{"compound": "alpha-Ge", "method": "hybrid DFT (HSE06)", "calculated VBM–CBM gap [eV]": 0.3}
{"compound": "CdZnO2", "space_group": "Cm", "method": "r²SCAN0", "calculated VBM–CBM gap [eV]": 2.4}
{"compound": "BiSbTe3", "system": "2D form, biaxial strain ε∥ = +4.5%", "method": "DFT (LDA)", "calculated VBM–CBM gap [eV]": 0.3}
{"compound": "Sn2ZrGeSi2N8", "space_group": "Pm", "system": "-4.5% axial strain in the [001] direction", "method": "DFT (PBE)", "calculated VBM–CBM gap [eV]": 1.4}
{"compound": "SnCoAg2", "space_group": "P4/nmm", "method": "WC", "calculated VBM–CBM gap [eV]": 0.0}
{"compound": "MgCdZn2O4", "space_group": "P3m1", "system": "+2% uniaxial strain along [11-20]", "method": "HSE06@PBE", "calculated VBM–CBM gap [eV]": 1.9}
{"compound": "VSeTe", "system": "2D form, uniaxial strain εyy = +1.5%, y in-plane and ⊥ shortest lattice vector", "method": "DFT (PBEsol)", "calculated VBM–CBM gap [eV]": 0.0}
{"compound": "NiSc3C4", "space_group": "Immm", "method": "DFT (PBEsol)", "calculated VBM–CBM gap [eV]": 0.0, "experiment": "band gap = 0 eV (a metal, no gap)"}
{"compound": "AlGa4InN6", "space_group": "P3m1", "system": "-3% axial strain in the [0001] direction", "method": "PBE0@PBE", "calculated VBM–CBM gap [eV]": 3.1}
{"compound": "WC-type VN", "space_group": "P-6m2", "method": "LDA (VWN)", "calculated VBM–CBM gap [eV]": 0.0, "experiment": "VN (NaCl type, Fm-3m): band gap = 0 eV (a metal, no gap)"}
{"compound": "defect chalcopyrite ZnGa2S4", "space_group": "I-4", "method": "HSE06@PBE", "calculated VBM–CBM gap [eV]": 3.2}
{"compound": "FeCrBr6", "system": "2D form, biaxial strain ε∥ = +1.6%", "method": "DFT (PBEsol)", "remark": "not the ground state; doubtful", "calculated VBM–CBM gap [eV]": 0.2}